Computed values

- Ni5Mg, (010) film, ~11 Å thick, outermost Ni replaced by Pd: r²SCAN net spin moment 0.33 Bohr magnetons per atom
- RuAl8, (100) film, about 13 Å thick ({110} on the underlying cubic axes), with Ti for the outermost Al: r²SCAN net spin moment 0.27 Bohr magnetons per atom